First-principles data

CH3C(O)2CHC(CH3)O* → acac* + O* on the Cu(111) surface, acac: acetylacetonate by rev-vdW-DF2 => breaking C-O bond distance at the TS 1.76 Å, imaginary frequency of the transition state (magnitude, rigid slab) 364 1/cm, Bader charge on the adsorbate in the transition state (net) -1.67 e, E_ZPE(TS) − E_ZPE(IS) -0.04 eV
the reaction CH2C(CH2)CH2O* → tmm* + O* on Ru(0001), tmm: trimethylenemethane by rev-vdW-DF2 => breaking C-O bond distance at the TS 1.96 Å, imaginary frequency of the transition state (magnitude, rigid slab) 484 1/cm, Bader charge on the adsorbate in the transition state (net) -1.09 e, E_ZPE(TS) − E_ZPE(IS) -0.07 eV
the reaction HCO* → CH* + O* on Mo(321) by rev-vdW-DF2 => breaking C-O bond distance at the TS 1.80 Å, imaginary frequency of the transition state (magnitude, rigid slab) 471 1/cm, Bader charge on the adsorbate in the transition state (net) -1.43 e, E_ZPE(TS) − E_ZPE(IS) -0.04 eV